First-principles data

HSE06 predicts that the (11-20) surface of In3Te2 (space group R-3m, no. 166) (t_film = 8.6 Å) (remark: doubtful: it includes the strain energy of another functional's geometry) has a surface formation energy of 0.24 J/m2.

SCAN+rVV10 gives the (10-11) surface of Li2UN2 (space group P-3m1, no. 164) (t_film = 10.5 Å) (remark: doubtful: it includes the strain energy of another functional's geometry) a surface formation energy of 0.98 J/m2.

r2SCAN+SOC gives the (100) surface of AgNbSe3 (space group Cmcm) (5.2 Å film) (remark: doubtful: it includes the strain energy of another functional's geometry) a surface formation energy of 0.90 J/m2.

LDA gives the (10-10) surface of NiWP2 (space group P6_3/mmc, no. 194) (t_film = 11.5 Å) (remark: doubtful: it includes the strain energy of another functional's geometry) a surface formation energy of 2.22 J/m2.

GGA-PBEsol gives the (010) surface of Y2CuAl3 (space group Cm) (11.1 Å film) a surface formation energy of 1.47 J/m2.

SevenNet-0 (machine-learned potential) predicts that the (110) surface of TiNbCN (space group I4_1md, no. 109) (t_film = 9.2 Å) has a surface formation energy of 2.43 J/m2.

HSE06 gives the (101) surface of CaBi2F8 (space group I4/mmm, no. 139) (t_film = 10.0 Å) a surface formation energy of 0.23 J/m2.

rigid-ion Morse (force field) predicts that the (100) surface of BaMgO2 (space group P4/nmm, no. 129) (t_film = 9.8 Å) has a surface formation energy of 1.05 J/m2.

r2SCAN+rVV10 predicts that the (110) surface of WCr8 (space group I4/mmm, no. 139) (t_film = 18.2 Å) (remark: doubtful: it includes the strain energy of another functional's geometry) has a surface formation energy of 3.93 J/m2.

HISS+SOC gives the (11-20) surface of Ni2Ga2Al (space group P-3m1, no. 164) (t_film = 4.0 Å) (remark: doubtful: it includes the strain energy of another functional's geometry) a surface formation energy of 1.69 J/m2.

HSE06 gives the (010) surface of PtNi3Si4 (space group P2_1/m, no. 11) (t_film = 6.8 Å) (remark: doubtful: it includes the strain energy of another functional's geometry) a surface formation energy of 1.67 J/m2.

r²SCAN predicts that the (100) surface of MgPt5Pd2 (space group I4/mmm, no. 139) (t_film = 9.7 Å) has a surface formation energy of 2.01 J/m2.

optPBE-vdW predicts that the (100) surface of Rh3Ni (space group I4/mmm) (5.6 Å film) (remark: doubtful: it includes the strain energy of another functional's geometry) has a surface formation energy of 2.37 J/m2.

rev-vdW-DF2 gives the (110) surface of PbO2 (space group I4/m, no. 87) (t_film = 15.9 Å) (remark: doubtful: it includes the strain energy of another functional's geometry) a surface formation energy of 0.49 J/m2.

EAM (force field) predicts that the (110) surface of Fe5Pt2PdNi2 (space group Pmmm, no. 47) (t_film = 4.3 Å) has a surface formation energy of 1.95 J/m2.

GGA-PBEsol gives the (11-20) surface of CsAcS2 (space group R-3m, no. 166) (t_film = 4.4 Å) a surface formation energy of 0.49 J/m2.

PET-OMat-S (machine-learned potential) gives the (101) surface of TiAu2 (space group I4/mmm, no. 139) (t_film = 12.7 Å) a surface formation energy of 1.72 J/m2.

PET-OMat-S (machine-learned potential) predicts that the (10-10) surface of Zr2Co3Al (space group P63/mmc) (4.4 Å film) has a surface formation energy of 2.05 J/m2.

r²SCAN gives the (11-20) surface of BaPtTeO6 (space group P312, no. 149) (t_film = 10.5 Å) (remark: doubtful: the cells may differ in a second way, such as a distortion that only some of them made, so their differences needn't come from the stated change) a surface formation energy of 1.40 J/m2.

GGA-PBEsol predicts that the (001) surface of TiGaAl (space group I4_1/amd, no. 141) (t_film = 6.0 Å) has a surface formation energy of 1.79 J/m2.

HSE06 gives the (10-10) surface of ZnSnF6 (space group R-3, no. 148) (t_film = 7.6 Å) (remark: doubtful: it includes the strain energy of another functional's geometry) a surface formation energy of 0.69 J/m2.

HSE06 predicts that the (100) surface of perovskite NaOsO3 (t_film = 10.7 Å) (remark: doubtful: it includes the strain energy of another functional's geometry) has a surface formation energy of 0.91 J/m2.

GGA-PBEsol predicts that the (100) surface of CsAgBiCl6 (space group C2, no. 5) (t_film = 10.7 Å) has a surface formation energy of 0.11 J/m2.

r²SCAN gives the (11-20) surface of CaBi2O6 (space group P-31m, no. 162) (t_film = 11.1 Å) a surface formation energy of 1.14 J/m2.

r2SCAN+SOC gives the (100) surface of Pt4Cu3 (space group I4/mmm, no. 139) (t_film = 5.4 Å) (remark: doubtful: it includes the strain energy of another functional's geometry) a surface formation energy of 1.83 J/m2.

LDA gives the (001) surface of RhPt2 (space group I4_1/amd, no. 141) (t_film = 11.6 Å) (remark: doubtful: it includes the strain energy of another functional's geometry) a surface formation energy of 2.84 J/m2.

optPBE-vdW gives the (100) surface of CaCo2As2 (space group P4/nmm, no. 129) (t_film = 4.0 Å) (remark: doubtful: it includes the strain energy of another functional's geometry) a surface formation energy of 0.85 J/m2.

SG4 gives the (001) surface of La5Pt2 (space group C2/c) (3.6 Å film) (remark: doubtful: it includes the strain energy of another functional's geometry) a surface formation energy of 1.04 J/m2.

HISS gives the (11-20) surface of YMnC2 (space group P63/mmc) (8.4 Å film) (remark: doubtful: it includes the strain energy of another functional's geometry) a surface formation energy of 2.16 J/m2.

HSE06 predicts that the (010) surface of NbCo6Al5 (space group Cmmm, no. 65) (t_film = 6.1 Å) (remark: doubtful: it includes the strain energy of another functional's geometry) has a surface formation energy of 1.84 J/m2.

HSE03 predicts that the (110) surface of SrLa2Ag (space group P4mm, no. 99) (t_film = 8.0 Å) (remark: doubtful: it includes the strain energy of another functional's geometry) has a surface formation energy of 0.57 J/m2.

GGA-PBEsol gives the (110) surface of LaPdIn4 (space group Cmcm, no. 63) (t_film = 13.2 Å) a surface formation energy of 0.99 J/m2.